First-principles data

InBr₃ in C2/m was studied in r2SCAN and r2SCAN+rVV10, where its optical permittivity ε_opt equals 3.81, its ionic dielectric constant ε_ion equals 3.18, its n equals 1.95, its n_max − n_min equals 0.134, its optical reflectivity at photon energies below E_g equals 0.104 and its α_el equals 14.3 Å³ per formula unit.
Within r2SCAN + spin-orbit coupling, hole-type charge carriers in CaSi₇N₁₀ in Pc is found to have a Seebeck coefficient (1e+18 cm⁻³ doping, 300 K) of 683 uV/K, a Seebeck coefficient (1e+19 cm⁻³ doping, 300 K) of 484 uV/K, a Seebeck coefficient (1e+20 cm⁻³ doping, 300 K) of 289 uV/K and a Seebeck coefficient (1e+21 cm⁻³ doping, 300 K) of 110 uV/K.
Within r²SCAN, BaSc₂F₈ in C2/m (at 300 K) is found to have a frequency below which phonons contribute 50% of κ_L of 75 cm^-1 and a frequency below which phonons contribute 90% of κ_L of 268 cm^-1.
Electrons in wolframite-type MgWO4 in P2/c was studied in r2SCAN + spin-orbit coupling, where its maximum power factor per unit relaxation time (PF/τ) at 300 K equals 8.5 ×10¹⁰ W/(m K² s), its maximum power factor per unit relaxation time (PF/τ) at 600 K equals 18 ×10¹⁰ W/(m K² s) and its maximum power factor per unit relaxation time (PF/τ) at 900 K equals 21 ×10¹⁰ W/(m K² s).